Relaxed structures from a DFT study of C at the Σ11 (113)[1-10] symmetric tilt grain boundary in fcc Au

They can include metastable forms and reference structures, such as a clean host or a free molecule. Learned potentials proposed many of the starting structures, and made any amorphous part.

A periodic cell (Au110C), relaxed in r2SCAN with the first 15 atoms held:
111
Lattice="7.2911 4.8364 0 -7.2911 4.8364 0 0 0 27.6438" pbc="T T T"
Au -3.645 2.45 0
Au -0.729 2.45 0
Au 2.187 2.449 0
Au -2.187 7.286 0
Au 0.729 7.286 0
Au -6.562 5.073 1.371
Au -3.646 5.074 1.371
Au -0.729 5.074 1.371
Au 2.187 5.074 1.371
Au 5.104 5.074 1.371
Au -6.562 5.073 26.273
Au -3.646 5.074 26.273
Au -0.729 5.074 26.273
Au 2.187 5.074 26.273
Au 5.104 5.074 26.273
Au -2.186 2.867 2.503
Au 0.729 2.866 2.504
Au 3.645 2.867 2.503
Au -0.73 7.703 2.504
Au 2.186 7.703 2.503
Au -0.73 0.678 3.821
Au -5.103 5.515 3.82
Au -2.188 5.515 3.82
Au 0.73 5.515 3.821
Au 3.645 5.515 3.818
Au -3.646 3.308 4.999
Au -0.727 3.305 5.005
Au 2.19 3.305 5.004
Au -2.191 8.141 5.004
Au 0.727 8.142 5.005
Au 0.73 1.115 6.276
Au 2.19 5.949 6.275
Au 5.101 5.949 6.275
Au -3.646 5.954 6.284
Au -0.731 5.951 6.275
Au -5.102 3.748 7.477
Au -2.19 3.748 7.477
Au 0.734 3.748 7.484
Au 3.645 3.751 7.494
Au -0.734 8.585 7.484
Au -0.742 1.552 8.737
Au 0.741 6.389 8.737
Au 2.185 1.561 8.753
Au -2.185 6.398 8.753
Au 3.645 6.386 8.754
Au -3.646 4.189 9.942
Au -0.733 4.189 9.937
Au 0.733 9.026 9.937
Au 2.182 4.174 9.971
Au 5.108 4.174 9.971
Au -2.205 1.998 11.249
Au 0.674 1.992 11.217
Au -0.674 6.828 11.217
Au 2.204 6.834 11.249
Au -3.646 6.83 11.255
Au -5.104 4.615 12.404
Au -2.188 4.615 12.404
Au 0.716 4.644 12.43
Au 6.575 4.644 12.431
Au 3.645 4.665 12.402
Au 1.948 2.352 13.688
Au -1.949 7.188 13.688
Au -0.834 2.403 13.802
Au -3.646 2.505 13.826
Au 0.833 7.24 13.802
C 3.645 2.837 14.704
Au -5.128 4.644 15.198
Au -2.165 4.644 15.198
Au 0.707 4.653 15.196
Au 6.582 4.653 15.196
Au 3.645 4.824 15.196
Au 0.701 2.019 16.372
Au -2.177 2.058 16.396
Au -0.703 6.856 16.372
Au 2.176 6.895 16.396
Au -3.646 6.75 16.533
Au -3.646 4.175 17.726
Au -0.713 4.214 17.689
Au 2.186 4.197 17.679
Au 5.103 4.197 17.679
Au 0.712 9.05 17.689
Au 2.165 1.547 18.933
Au -0.738 1.571 18.888
Au -2.167 6.384 18.933
Au 0.737 6.407 18.888
Au 3.645 6.387 18.884
Au -5.11 3.745 20.174
Au -2.182 3.744 20.174
Au 3.645 3.74 20.156
Au 0.731 3.753 20.159
Au -0.733 8.589 20.159
Au 0.717 1.116 21.378
Au -3.646 5.946 21.387
Au 2.19 5.946 21.36
Au 5.1 5.946 21.36
Au -0.718 5.953 21.378
Au -3.646 3.3 22.643
Au -0.73 3.304 22.646
Au 2.187 3.304 22.642
Au -2.188 8.141 22.642
Au 0.73 8.141 22.646
Au -0.734 0.676 23.825
Au -5.107 5.513 23.826
Au -2.185 5.513 23.827
Au 0.734 5.513 23.825
Au 3.645 5.513 23.819
Au -2.188 2.868 25.142
Au 0.731 2.868 25.141
Au 3.645 2.868 25.143
Au -0.731 7.705 25.141
Au 2.188 7.704 25.142

A periodic cell (Au109C), relaxed in r2SCAN with the first 15 atoms held:
110
Lattice="7.2911 4.8364 0 -7.2911 4.8364 0 0 0 27.6438" pbc="T T T"
Au -3.645 2.45 0
Au -0.729 2.45 0
Au 2.187 2.449 0
Au -2.187 7.286 0
Au 0.729 7.286 0
Au -6.562 5.073 1.371
Au -3.646 5.074 1.371
Au -0.729 5.074 1.371
Au 2.187 5.074 1.371
Au 5.104 5.074 1.371
Au -6.562 5.073 26.273
Au -3.646 5.074 26.273
Au -0.729 5.074 26.273
Au 2.187 5.074 26.273
Au 5.104 5.074 26.273
Au -2.177 2.864 2.514
Au 0.736 2.861 2.517
Au 3.655 2.862 2.513
Au -0.719 7.696 2.514
Au 2.196 7.698 2.517
Au -0.714 0.658 3.831
Au -5.08 5.496 3.836
Au -2.168 5.497 3.841
Au 0.743 5.496 3.839
Au 3.662 5.496 3.835
Au -3.616 3.275 5.025
Au -0.702 3.275 5.035
Au 2.212 3.279 5.024
Au -2.161 8.11 5.03
Au 0.752 8.114 5.028
Au 0.77 1.078 6.293
Au -3.61 5.907 6.319
Au -0.693 5.906 6.32
Au 2.215 5.912 6.307
Au 5.136 5.907 6.303
Au -5.068 3.697 7.51
Au -2.147 3.702 7.522
Au 0.783 3.713 7.534
Au 3.68 3.693 7.514
Au -0.679 8.52 7.517
Au -0.656 1.48 8.751
Au 2.234 1.509 8.797
Au -2.139 6.326 8.819
Au 0.777 6.339 8.832
Au 3.676 6.329 8.77
Au -3.648 4.129 9.983
Au -0.655 4.125 9.977
Au 5.218 4.107 9.973
Au 0.748 8.953 10.05
Au 2.3 4.134 10.056
Au -2.115 1.965 11.149
Au 0.759 1.871 11.277
Au 2.241 6.722 11.345
Au -3.621 6.754 11.319
Au -0.687 6.816 11.345
Au -2.143 4.535 12.423
Au 4.034 4.537 12.415
Au -5.134 4.542 12.452
Au 0.777 4.518 12.452
Au -0.718 2.315 13.698
Au 2.164 2.358 13.803
Au -2.193 7.059 13.8
Au 0.708 7.172 13.792
Au -3.713 2.501 13.886
C 4.98 5.653 13.907
Au 6.513 4.553 14.932
Au -5.203 4.602 15.185
Au -2.228 4.582 15.227
Au 0.65 4.557 15.189
Au 3.519 4.633 15.221
Au 0.624 1.943 16.323
Au -3.716 6.817 16.314
Au -0.778 6.843 16.308
Au 2.112 6.824 16.39
Au -2.245 2.031 16.509
Au 2.134 4.158 17.648
Au 5.061 4.182 17.618
Au 0.639 9.018 17.613
Au -3.727 4.207 17.68
Au -0.763 4.197 17.68
Au 2.132 1.554 18.846
Au -2.239 6.404 18.831
Au -0.76 1.541 18.888
Au 0.669 6.395 18.859
Au 3.574 6.375 18.904
Au -2.23 3.749 20.138
Au 3.606 3.742 20.128
Au -5.159 3.75 20.132
Au 0.696 3.75 20.14
Au -0.778 8.583 20.12
Au -3.681 5.949 21.329
Au -0.77 5.951 21.334
Au 0.698 1.113 21.352
Au 2.148 5.95 21.358
Au 5.072 5.95 21.355
Au -3.674 3.305 22.623
Au -0.753 3.304 22.622
Au 2.167 3.304 22.625
Au -2.215 8.139 22.617
Au 0.697 8.14 22.618
Au -0.748 0.676 23.817
Au -5.118 5.514 23.809
Au -2.207 5.515 23.806
Au 0.707 5.514 23.811
Au 3.629 5.515 23.817
Au -2.197 2.871 25.134
Au 0.72 2.865 25.131
Au 3.637 2.866 25.133
Au -0.739 7.703 25.13
Au 2.177 7.703 25.131

A slab (Au110C), relaxed in r2SCAN with the first 15 atoms held:
111
Lattice="7.2911 4.8364 0 -7.2911 4.8364 0 0 0 38.85" pbc="T T F"
Au -6.555 5.043 18.676
Au -3.639 5.044 18.676
Au -0.722 5.044 18.676
Au 2.194 5.044 18.676
Au 5.11 5.044 18.676
Au -0.733 2.415 20.056
Au 2.183 2.415 20.056
Au -2.192 7.251 20.056
Au 0.725 7.251 20.056
Au 3.641 7.251 20.056
Au -6.576 5.046 21.42
Au -3.66 5.047 21.42
Au -0.744 5.047 21.42
Au 2.173 5.047 21.42
Au 5.089 5.047 21.42
Au -3.64 2.512 6.471
Au -0.725 2.512 6.472
Au 2.192 2.511 6.472
Au -2.183 7.348 6.472
Au 0.733 7.348 6.471
Au -5.099 4.702 7.403
Au -2.182 4.702 7.404
Au 0.734 4.702 7.405
Au 3.649 4.702 7.404
Au 6.566 4.703 7.404
Au -2.184 1.902 8.837
Au 0.734 1.901 8.836
Au -3.642 6.738 8.836
Au -0.724 6.738 8.837
Au 2.192 6.74 8.835
Au -3.641 4.106 10.019
Au -0.725 4.107 10.018
Au 2.192 4.107 10.018
Au 5.108 4.107 10.018
Au 0.733 8.942 10.018
Au -0.725 1.478 11.277
Au 2.192 1.478 11.278
Au -2.183 6.315 11.277
Au 0.734 6.315 11.277
Au 3.649 6.315 11.277
Au -5.099 3.691 12.527
Au -2.182 3.691 12.529
Au 0.734 3.691 12.528
Au 3.65 3.691 12.528
Au -0.726 8.528 12.528
Au 0.734 1.066 13.743
Au -3.642 5.902 13.743
Au -0.725 5.903 13.742
Au 2.192 5.902 13.745
Au 5.108 5.903 13.742
Au -3.641 3.263 15.027
Au -0.725 3.263 15.03
Au 2.192 3.264 15.029
Au -2.183 8.099 15.03
Au 0.733 8.1 15.027
Au -0.725 0.64 16.213
Au -5.1 5.476 16.214
Au -2.183 5.477 16.213
Au 0.733 5.478 16.214
Au 3.651 5.478 16.214
Au -2.183 2.836 17.538
Au 0.734 2.834 17.537
Au 3.648 2.834 17.537
Au -0.726 7.672 17.537
Au 2.191 7.672 17.534
Au -2.2 2.844 22.57
Au 0.716 2.843 22.573
Au 3.635 2.843 22.573
Au -0.74 7.68 22.57
Au 2.176 7.682 22.583
Au -0.748 0.654 23.88
Au -5.116 5.484 23.881
Au -2.193 5.49 23.881
Au 0.722 5.485 23.882
Au 3.628 5.485 23.882
Au -3.656 3.276 25.088
Au -0.746 3.28 25.082
Au 2.175 3.268 25.072
Au -2.195 8.117 25.082
Au 0.714 8.113 25.088
Au 0.698 1.07 26.337
Au -3.639 5.906 26.337
Au -0.722 5.917 26.359
Au 2.175 5.91 26.363
Au 5.072 5.917 26.359
Au -5.116 3.685 27.563
Au -2.179 3.712 27.566
Au 0.744 3.696 27.569
Au 3.607 3.696 27.569
Au -0.762 8.549 27.566
Au -5.116 6.259 28.821
Au -0.709 1.556 28.858
Au 0.732 6.336 28.873
Au 3.617 6.336 28.872
Au -2.232 6.392 28.859
Au -3.614 4.146 29.997
Au -0.713 4.215 29.99
Au 5.063 4.216 29.989
Au 0.672 8.982 29.997
Au 2.175 3.896 30.061
Au 2.175 7.046 31.402
Au -2.031 2.228 31.454
Au -0.912 7.065 31.454
C 2.175 3.727 32.182
Au -5.116 4.83 32.288
Au 0.651 2.291 32.422
Au -2.242 4.819 32.412
Au 6.591 4.819 32.412
Au -3.593 7.128 32.425
Au 0.568 5.048 32.467
Au 3.782 5.048 32.468

A slab (Au110C), relaxed in r2SCAN with the first 15 atoms held:
111
Lattice="7.2911 4.8364 0 -7.2911 4.8364 0 0 0 38.85" pbc="T T F"
Au -6.555 5.043 18.676
Au -3.639 5.044 18.676
Au -0.722 5.044 18.676
Au 2.194 5.044 18.676
Au 5.11 5.044 18.676
Au -0.733 2.415 20.056
Au 2.183 2.415 20.056
Au -2.192 7.251 20.056
Au 0.725 7.251 20.056
Au 3.641 7.251 20.056
Au -6.576 5.046 21.42
Au -3.66 5.047 21.42
Au -0.744 5.047 21.42
Au 2.173 5.047 21.42
Au 5.089 5.047 21.42
Au -3.641 2.509 6.471
Au -0.725 2.51 6.469
Au 2.191 2.51 6.471
Au -2.183 7.346 6.47
Au 0.733 7.345 6.471
Au -5.1 4.699 7.404
Au -2.183 4.7 7.403
Au 0.733 4.699 7.405
Au 3.65 4.699 7.404
Au 6.566 4.7 7.403
Au -2.183 1.899 8.836
Au 0.733 1.899 8.835
Au -3.641 6.736 8.835
Au -0.725 6.735 8.836
Au 2.191 6.735 8.835
Au -3.641 4.104 10.018
Au -0.725 4.104 10.018
Au 2.191 4.104 10.018
Au 5.108 4.104 10.018
Au 0.733 8.941 10.018
Au -0.724 1.477 11.277
Au 2.191 1.476 11.277
Au -2.184 6.314 11.277
Au 0.733 6.313 11.277
Au 3.649 6.313 11.277
Au -5.1 3.69 12.527
Au -2.182 3.69 12.528
Au 0.734 3.69 12.527
Au 3.649 3.69 12.527
Au -0.726 8.526 12.528
Au 0.733 1.065 13.745
Au -3.642 5.901 13.745
Au -0.725 5.901 13.743
Au 2.191 5.901 13.744
Au 5.108 5.901 13.743
Au -3.641 3.263 15.026
Au -0.724 3.262 15.028
Au 2.192 3.263 15.029
Au -2.184 8.099 15.028
Au 0.733 8.099 15.026
Au -0.725 0.64 16.215
Au -5.1 5.476 16.215
Au -2.183 5.476 16.215
Au 0.732 5.476 16.214
Au 3.651 5.476 16.214
Au -2.186 2.835 17.538
Au 0.732 2.835 17.538
Au 3.649 2.835 17.538
Au -0.724 7.671 17.537
Au 2.191 7.67 17.534
Au -2.198 2.842 22.568
Au 0.717 2.843 22.576
Au 3.634 2.843 22.576
Au -0.741 7.679 22.568
Au 2.176 7.678 22.57
Au -0.745 0.648 23.884
Au -5.116 5.484 23.881
Au -2.197 5.484 23.884
Au 0.719 5.487 23.883
Au 3.631 5.487 23.883
Au -3.658 3.275 25.08
Au -0.744 3.276 25.08
Au 2.175 3.282 25.085
Au -2.198 8.113 25.08
Au 0.716 8.111 25.08
Au 0.716 1.084 26.343
Au -3.658 5.92 26.343
Au -0.731 5.916 26.355
Au 2.175 5.907 26.369
Au 5.081 5.916 26.355
Au -5.116 3.681 27.553
Au -2.207 3.704 27.565
Au 0.709 3.717 27.575
Au 3.64 3.716 27.576
Au -0.735 8.54 27.565
Au -0.746 1.512 28.82
Au 2.175 1.517 28.81
Au -2.195 6.348 28.82
Au 0.731 6.336 28.902
Au 3.618 6.336 28.902
Au -3.698 4.125 30.001
Au -0.761 4.158 30.029
Au 5.11 4.158 30.029
Au 0.756 8.961 30.001
Au 2.175 4.158 30.053
Au -2.127 2.047 31.412
Au 0.73 2.08 31.366
Au -3.671 6.916 31.366
Au -0.814 6.884 31.412
Au 2.175 7.022 31.693
Au -2.348 4.656 32.396
Au 6.698 4.656 32.396
Au -5.116 4.821 32.468
Au 0.381 4.592 32.578
Au 3.969 4.591 32.579
C 2.175 5.361 32.815

A slab (Au110C), relaxed in r2SCAN with the first 15 atoms held:
111
Lattice="7.2911 4.8364 0 -7.2911 4.8364 0 0 0 38.85" pbc="T T F"
Au -6.555 5.043 18.676
Au -3.639 5.044 18.676
Au -0.722 5.044 18.676
Au 2.194 5.044 18.676
Au 5.11 5.044 18.676
Au -0.733 2.415 20.056
Au 2.183 2.415 20.056
Au -2.192 7.251 20.056
Au 0.725 7.251 20.056
Au 3.641 7.251 20.056
Au -6.576 5.046 21.42
Au -3.66 5.047 21.42
Au -0.744 5.047 21.42
Au 2.173 5.047 21.42
Au 5.089 5.047 21.42
Au -3.642 2.52 6.475
Au -0.726 2.521 6.474
Au 2.191 2.52 6.475
Au -2.183 7.357 6.474
Au 0.732 7.357 6.475
Au -5.1 4.71 7.407
Au -2.184 4.711 7.404
Au 0.732 4.71 7.405
Au 3.649 4.71 7.405
Au 6.565 4.711 7.404
Au -2.184 1.907 8.839
Au 0.732 1.907 8.838
Au -3.642 6.744 8.838
Au -0.726 6.744 8.839
Au 2.191 6.745 8.838
Au -3.642 4.112 10.02
Au -0.726 4.112 10.02
Au 2.191 4.113 10.019
Au 5.108 4.112 10.02
Au 0.732 8.948 10.02
Au -0.726 1.484 11.28
Au 2.191 1.484 11.28
Au -2.184 6.32 11.28
Au 0.733 6.32 11.28
Au 3.649 6.32 11.28
Au -5.1 3.696 12.528
Au -2.184 3.696 12.53
Au 0.733 3.696 12.53
Au 3.649 3.696 12.53
Au -0.725 8.533 12.53
Au 0.732 1.069 13.745
Au -3.641 5.905 13.745
Au -0.725 5.907 13.746
Au 2.191 5.907 13.747
Au 5.107 5.907 13.746
Au -3.642 3.267 15.029
Au -0.725 3.267 15.029
Au 2.191 3.266 15.027
Au -2.183 8.103 15.029
Au 0.733 8.103 15.029
Au -0.726 0.644 16.215
Au -5.1 5.48 16.214
Au -2.183 5.48 16.215
Au 0.733 5.479 16.216
Au 3.65 5.479 16.216
Au -2.183 2.836 17.537
Au 0.734 2.834 17.537
Au 3.648 2.835 17.536
Au -0.727 7.672 17.537
Au 2.191 7.673 17.536
Au -2.195 2.842 22.573
Au 0.718 2.84 22.573
Au 3.632 2.84 22.573
Au -0.746 7.678 22.574
Au 2.175 7.68 22.575
Au -0.744 0.645 23.879
Au -5.117 5.48 23.882
Au -2.199 5.481 23.879
Au 0.719 5.479 23.88
Au 3.629 5.478 23.88
Au -3.658 3.268 25.081
Au -0.744 3.267 25.09
Au 2.174 3.267 25.087
Au -2.2 8.103 25.091
Au 0.714 8.104 25.082
Au 0.715 1.057 26.349
Au -3.659 5.893 26.349
Au -0.737 5.903 26.34
Au 5.084 5.902 26.339
Au 2.173 5.907 26.353
Au -5.118 3.686 27.575
Au -2.197 3.698 27.574
Au 0.724 3.679 27.569
Au 3.622 3.679 27.569
Au -0.748 8.534 27.575
Au -0.716 1.503 28.848
Au -2.229 6.339 28.848
Au 0.695 6.331 28.83
Au 3.651 6.331 28.83
Au 2.173 1.51 28.881
Au -0.67 4.107 30.01
Au 2.173 4.063 30.029
Au 5.016 4.107 30.011
Au -3.644 4.198 30.009
Au 0.699 9.036 30.011
Au 2.172 7.015 31.313
Au -2.152 2.108 31.358
Au -0.791 6.944 31.356
Au -5.114 4.684 32.398
Au -2.078 4.657 32.384
Au 6.422 4.655 32.385
Au 0.781 4.92 32.375
Au 3.563 4.923 32.376
Au 0.341 2.292 32.562
Au -3.28 7.134 32.567
C 2.176 1.724 33.026
